Ge1 Hf1 N8 Si4 (space group P1)
functional: PET-MAD-S 1.6 (machine-learned potential)
E<sub>f</sub>: -1.02 eV/atom

orthorhombic CoP
functional: PBEsol
E<sub>f</sub>: -0.70 eV/atom
measured: formation enthalpy = -35 kcal/mol (298 K)

Zr5C2N3 (space group C2/m)
functional: PBE
remark: doubtful: it includes the strain energy of another functional's geometry
E<sub>f</sub>: -1.52 eV/atom

Ge1 Si4 Sn3 (space group P2)
functional: PET-MAD-S 1.6 (machine-learned potential)
E<sub>f</sub>: 0.14 eV/atom

SnGe4Si (space group P3m1)
functional: r2SCAN
remark: doubtful: it includes the strain energy of another functional's geometry
E<sub>f</sub>: 0.07 eV/atom

GeSn3Si2N8 (space group Pm)
functional: PW91
remark: doubtful: it includes the strain energy of another functional's geometry
E<sub>f</sub>: -0.13 eV/atom

Bi2 S1 Se1 Te1 (space group R3m), sheet, layer number N = 1
functional: LDA
remark: doubtful: it includes the strain energy of another functional's geometry
E<sub>f</sub>: -0.30 eV/atom

O5 P1 Ta1 (space group P4/nmm)
functional: r²SCAN+rVV10
remark: doubtful: it includes the strain energy of another functional's geometry
E<sub>f</sub>: -2.87 eV/atom

As4 Na4 Pd1 Pt1 (space group C2/m)
functional: PBEsol
remark: doubtful: it includes the strain energy of another functional's geometry
E<sub>f</sub>: -0.39 eV/atom

Br3 Ca2 P3 Si2 (space group Cm)
functional: PBEsol
E<sub>f</sub>: -0.72 eV/atom

sphalerite (ZnS)
functional: MACE-MPA-0 (machine-learned potential)
E<sub>f</sub>: -0.82 eV/atom
measured: formation enthalpy = -201 kJ/mol (sphalerite, 298 K)

C2 Co1 Y1 (space group Amm2)
functional: PET-OMat-S (machine-learned potential)
E<sub>f</sub>: -0.41 eV/atom

Co3 O8 Zn2 (space group P6<sub>3</sub>mc)
functional: r2SCAN
E<sub>f</sub>: -1.31 eV/atom

Ge5 N8 Si1 (space group R-3m)
functional: revPBE+D3
remark: doubtful: it includes the strain energy of another functional's geometry
E<sub>f</sub>: -0.09 eV/atom

N2 O1 Si1 Ti1 (space group Cc)
functional: PBE
E<sub>f</sub>: -1.70 eV/atom

Cd5 S4 Se1 (space group R3m)
functional: PET-OMAD-S (machine-learned potential)
E<sub>f</sub>: -0.62 eV/atom

HfTeS2 (space group P21/m)
functional: vdW-DF-cx
remark: doubtful: it includes the strain energy of another functional's geometry
E<sub>f</sub>: -1.19 eV/atom

Ga1 Li1 O2 (space group P4/mmm)
functional: MACE-MPA-0 (machine-learned potential)
E<sub>f</sub>: -1.94 eV/atom

Si5Ge3Sn2 (space group R3m)
functional: PBE
E<sub>f</sub>: 0.10 eV/atom

Ge3 N8 Si3 (space group Cc)
functional: r2SCAN
remark: doubtful: it includes the strain energy of another functional's geometry
E<sub>f</sub>: -0.71 eV/atom

RbBr (space group Pm-3m)
functional: RPBE
remark: doubtful: it includes the strain energy of another functional's geometry
E<sub>f</sub>: -1.59 eV/atom
measured: RbBr (Fm-3m): formation enthalpy = -95.82 kcal/mol (298 K)

Mg1 O5 Zn4 (space group Cm)
functional: PBE+D3(BJ)
remark: doubtful: it includes the strain energy of another functional's geometry
E<sub>f</sub>: -1.67 eV/atom

Ga4Al3BN4As4 (space group P3m1)
functional: PET-OMat-S (machine-learned potential)
E<sub>f</sub>: -0.22 eV/atom

InAlGa2As3Sb (space group Cm)
functional: SevenNet-l3i5+D3(BJ) (machine-learned potential)
E<sub>f</sub>: -0.22 eV/atom